First-principles data

rhombohedral KCu₄P₂ (R3̄m), NM calculation by DFT-r2SCAN -> modulus of rigidity 31.2 GPa, Young's modulus E 81.5 GPa
Cs₃HSe₂O₈ phase III by DFT-r2SCAN -> magnetization M 0.0 Bohr magnetons per atom
monoclinic ZrVO₄ (P2/c) by DFT-HSE06 -> maximum local moment m_max 0.76 μ_B, magnetisation μ_0M 0.00 T, lowest energy among non-FM spin configurations, referenced to FM -2 meV per magnetic atom
triclinic Hg₃Bi₄Sb₂ (P1̄) by r2SCAN+rVV10 -> modulus of rigidity 10 GPa, Young's modulus E 27 GPa
NiAs-type chromium(II) selenide (P6₃/mmc) by DFT-r2SCAN -> D_calc 5.65 g/cc, decomposition energy (negative if stable) 38 meV atom⁻¹, atomization energy per atom 3.69 eV per atom, electronic DOS g(E_F) 0.32 per eV per atom; vs measured: density = 6.1 g/cm³ (hexagonal, 298 K)
orthorhombic ThNi₅P₂(103) (Immm), NM calculation by DFT-r2SCAN -> surface energy per unit area 1.5 J m⁻²
monoclinic Cr₅Te₈(201̄) by DFT-r2SCAN -> surface energy per unit area 0.4 J m⁻²
ilmenite-type calcium stannate by DFT-r2SCAN -> direction-averaged CLTE at 300 K (full QHA with r2SCAN) 7.0 ppm/K, degree of cancellation of the positive thermal expansivity contribution by negative-γ phonon modes at T = 300 K (r2SCAN meta-GGA) 1 %, minimum eigenvalue of the thermal expansion tensor at T = 300 K calculated with r2SCAN 5.5 ppm/K, maximum coefficient of linear thermal expansion in any direction at 300 K (r2SCAN) 9.5 ppm/K
tetragonal Ruddlesden-Popper Sr₃Hf₂O₇ by DFT-r2SCAN -> modulus of rigidity 86 GPa, Young's modulus E 216 GPa
rhombohedral Ag₂F₃ (R3̄c) by DFT-r2SCAN -> ΔE for F₂ release 3.31 eV per molecule, mass loss as F₂ in the first decomposition step 2.3 %
K6CuSi2O8 (P-1) by DFT-HSE06 -> computed band gap 3.8 eV
tetragonal Tl₂HgSnTe₄ (I4̄2m) by DFT-HSE06 -> computed band gap 0.8 eV
tetragonal YMn₄P₂ (P4₂/mnm) by DFT-r2SCAN -> computed band gap 0.0 eV
monoclinic C₂₂F₁₄ (perfluoropentacene) (C2/m), (111) slab by r2SCAN+rVV10 -> surface energy per unit area 0.1 J m⁻²
rhombohedral Li₂MoO₄ (lithium molybdate) (R3̄) by r2SCAN+U -> bulk modulus 47 GPa
tetragonal V₃Ru₄Si (P4/mmm) by DFT-r2SCAN -> volume 13 Å^3/atom
orthorhombic CaIrO₃ (calcium iridate) (Pnma) by DFT-r2SCAN -> formation energy per atom -1.9 eV per atom
Heusler LiNi₂Ge(331) (Fm3̄m), NM calculation by DFT-r2SCAN -> surface energy per unit area 1.3 J m⁻²
monoclinic Zr₂Mo₂C₃ (C2/m) by PBEsol+DMFT at 600 K with a fixed double counting, paramagnetic -> DMFT gap in the paramagnetic phase 0.0 eV, mass renormalisation factor within DMFT 1.08, DMFT electronic specific heat coefficient per formula unit 8.6 mJ/(mol K²), highest DMFT-calculated instantaneous local moment along the quantization axis 1.74 μ_B, largest dynamically screened local magnetic moment along a single axis in the paramagnetic phase (DMFT) 0.13 μ_B
monoclinic Rb₂B₂Se₇ (C2/c) by DFT-r2SCAN -> modulus of rigidity 7 GPa, Young's modulus E 19 GPa
NaAu3O4 (Pm-3n) by DFT-r2SCAN -> bulk modulus 161 GPa
rhombohedral Fe₆CoGe (R3̄m) by DFT-r2SCAN -> formation energy per atom -0.1 eV per atom
cubic Ti₂CoNi(111) (Fm3̄m) by DFT-r2SCAN -> surface energy per unit area 2.3 J m⁻²
hexagonal YRu₃B₂ (P6/mmm) by DFT-r2SCAN -> D_calc 8.76 g/cc, decomposition energy (negative if stable) 9 meV atom⁻¹, atomization energy per atom 6.40 eV per atom, electronic DOS g(E_F) 0.60 per eV per atom